- monoclinic LiMoO2 [No. 12]: r2SCAN+U density 5.49 g/cm³
- Cr2Ir3 [P-3m1], no spin: DFT-r2SCAN bulk modulus 334 GPa
- rhombohedral CsK2Ag3Sb2 [No. 166]: DFT-r2SCAN density 4.92 g/cm³, energy above competing phases -18 meV/atom, cohesive energy 2.46 eV/atom
- Gd3AuN [Pm-3m]: DFT-r2SCAN largest atomic moment 7.04 μB, magnetisation 2.40 T, size of the spin polarisation at Fermi level 19 %, lead of parallel spins over the best other order 47 meV per magnetic atom
- cubic LaCu12Be [No. 226]: r2SCAN+rVV10 calculated band gap 0.00 eV
- tetragonal CuCr2O4 [No. 109]: DFT-r2SCAN density 5.47 g/cm³, energy above competing phases 4 meV/atom, cohesive energy 5.13 eV/atom [observed: CuCr2O4 (tetragonal, I41/amd): density = 5.4 g/cm³ (298 K)]
- triclinic NaNi2F8 [No. 2]: r2SCAN+rVV10 volume 11.5 Å³ per atom
- tetragonal PuCrH8 [No. 126]: DFT-r2SCAN volume 7.4 Å³ per atom